Calculated properties

At the r2SCAN meta-GGA level, orthorhombic NiSbO2 in C2221 (spins alternating (001) planes) shows a cell volume per atom of 13.6 A^3/atom. At the r2SCAN+SOC level, hexagonal CaPt6B2 in P6/mmm (at 1.5 GPa) shows a cell volume per atom of 16.1 A^3/atom. According to HSE06 hybrid DFT, rhombohedral Pb4CdS2Se3 in R-3m has an incompressibility of 57 GPa. According to r2SCAN+D3(BJ), monoclinic CuSF in C2/m has a mean nearest-neighbour (NN) spacing of 1.946 angstrom and a mean distance between the S site and its first-shell neighbors of 1.990 angstrom.